Crystal & Symmetry & Case & Theory & Result \\
\hline
BiVBr$_6$ & - & free-standing 2D crystal, uniaxial strain of +2% parallel to the shortest primitive vector & HSE06 hybrid DFT & net moment 0.25 μB per atom \\
NiPd3Ge4 & Pm & - & DFT (PBE) & density of states within about 0.2 eV of the Fermi level 0.282 states/eV per atom \\
cubic SrLaZnSbO$_6$ & F$\bar{4}$3m & - & HSE06@PBE & theoretical band gap 3.91 eV \\
rutile vanadium dioxide & - & +3% [100] uniaxial strain & DFT-LDA & density of states within about 0.2 eV of the Fermi level 0.692 states/eV per atom; spin polarisation near the Fermi level 41.42 %; largest spin moment on one atom 0.815 μB \\